HSE run on Nb2GaN in No. 194 finished: calculated VBM–CBM gap = 0.00 eV
GFN1-xTB (tight binding) run on Ti3Se4 in No. 176, substitutional chlorine on the selenium site (Cl_Se) (4-fold site), 1-in-16 replacement finished: near-Fermi-level density of states (DOS, window half-width ≈ 0.4 eV) = 2.899 states/eV per atom
HISS run on TiV3N in P4/mmm finished: volume per atom = 12.2 Å3/atom
HSE run on Zr2Ni2Au in No. 127, (101) surface plane, 10.4-Å-thick slab finished: WF = 3.43 eV